Calculated properties

Q: What does DFT (r2SCAN) give for CaRhSn3 (I4mm)?
A: The Bader partial charge averaged over Ca sites is 1.44 e, the Bader partial charge averaged over Rh sites is -1.11 e and the Bader partial charge averaged over Sn sites is -0.11 e.

Q: What does DFT (r2SCAN) give for TlPb2NpO8 (Cmmm)?
A: The Bader partial charge averaged over Tl sites is 1.62 e, the Bader partial charge averaged over Pb sites is 2.04 e, the Bader partial charge averaged over Np sites is 2.83 e and the Bader partial charge averaged over O sites is -1.06 e.